DFT results

the third transition state in the aqueous cleavage of the Si-F bond of Si(OH)F2-F by water, 3 further explicit waters, in pure water, associative path; at this point: Si-F breaks
functional: B3LYP-D4/C-PCM
Si-F distance (bond to the leaving group): 2.329 Å
magnitude of the imaginary frequency: 156 cm-1

gaseous SiFCl2Br⁻, doublet, anion of: bromodichlorofluorosilane
functional: ωB97X-D3(BJ)
Si-F distance: 1.621 Å
shortest Si-Cl distance (center to ligand): 2.111 Å
longest Si-Cl distance (center to ligand): 2.218 Å
Si-Br distance: 2.468 Å
smallest Br-Si-Cl angle: 99 degrees
largest Br-Si-Cl angle: 156 degrees